Simulation summary

According to r²SCAN, chromium vanadium selenide (CrV4Se8) (F-43m, cubic) has a d ln M/d ln V of 0.40 and a bulk modulus of 61.0 GPa. According to r²SCAN, chromium manganese boride (CrMnB2) (Amm2, orthorhombic) has a d ln M/d ln V of 1.61 and a bulk modulus of 258 GPa. At the r²SCAN level, the Ti-Ni-Ga compound Ti5NiGa4 (P4/mmm, tetragonal) shows a d ln M/d ln V of 3.39 and a bulk modulus of 130 GPa. At the r²SCAN level, vanadium cobalt rhodium germanide (VCoRhGe) (I-4m2, tetragonal) shows a d ln M/d ln V of 3.66 and a bulk modulus of 213 GPa. According to r2SCAN+U, BaMg4Mn6O15 (Im-3m) has a d ln M/d ln V of 0.27 and a bulk modulus of 137 GPa. According to r²SCAN, CrMnZn (Imm2) has a d ln M/d ln V of 0.71 and a bulk modulus of 92.4 GPa. At the r2SCAN+U level, MnAl2AsO8 (Cmmm, orthorhombic) shows a d ln M/d ln V of 0.78 and a bulk modulus of 225 GPa. According to r²SCAN, FeRh5Zn4 (P4/mmm) has a d ln M/d ln V of 0.37 and a bulk modulus of 199 GPa. At the r²SCAN level, ScMn2SiC (Cmcm) shows a d ln M/d ln V of 1.99 and a bulk modulus of 155 GPa. According to r²SCAN, zinc manganese sulfide (Zn3MnS4) (P3m1, trigonal) has a d ln M/d ln V of 0.18 and a bulk modulus of 73.0 GPa. According to r²SCAN, cobalt nickel indium carbide (CoNi2InC) (P4/mmm, tetragonal) has a d ln M/d ln V of 1.91 and a bulk modulus of 201 GPa. According to r²SCAN, the Ti-V-Mn compound TiVMn2 (Fm-3m, cubic) has a d ln M/d ln V of 4.76 and a bulk modulus of 73.4 GPa.